r2SCAN predicts that TaRuCo₂ (space group I4/mmm, no. 139) has a lattice constant a of 3.701 Å and a lattice constant c of 7.415 Å.